Calculated properties

r²SCAN run on HfPd6Sb (space group P4/mmm) finished: DOS(EF) = 0.47 per eV per atom
r²SCAN run on LaYO2(CN2) (space group P3m1) finished: B/G = 5.21, longitudinal sound velocity = 5.58 km/s, transverse elastic wave velocity vt = 2.18 km/s, average speed of sound = 2.47 km/s, θD = 297 K, lower limit of lattice thermal conductivity = 0.90 W/(m K)
r²SCAN run on Sc8CN3 (space group R-3m) finished: bulk modulus = 102 GPa
r²SCAN+U run on Sr5Ti4MoO15 (space group Cmmm) finished: Ti–O nearest-neighbor distance = 1.94 angstrom, Mo–O nearest-neighbor distance = 1.96 angstrom, Sr–O nearest-neighbor distance = 2.71 angstrom
r²SCAN run on Fe2TaSi (space group Cmcm) finished: plasma energy = 2.48 eV, rms band velocity at the Fermi level = 2.21 ×10⁵ m/s, electrical resistivity times electron MFP = 19.8 ×10⁻¹⁶ Ω m², smallest principal plasma frequency = 1.89 eV, highest plasma frequency ωp in any direction = 2.76 eV, ρ × λ (best axis) = 16.5 ×10⁻¹⁶ Ω m²
r²SCAN run on Na3Tl2US6 (space group C2/m) finished: heat of formation = -1.1 eV atom⁻¹
r²SCAN run on PdNi2P (space group Cmcm, #63) finished: reflectivity at 450 nm = 46 %, reflectivity at 550 nm = 50 %, reflectivity at 633 nm = 57 %, reflectivity at 650 nm = 58 %
r²SCAN run on GaPd5P (space group P4/mmm, #123) finished: average atomic basin volume of palladium from Bader analysis = 15.7 Å³, average atomic basin volume of gallium from Bader analysis = 12.2 Å³, average atomic basin volume of phosphorus from Bader analysis = 12.3 Å³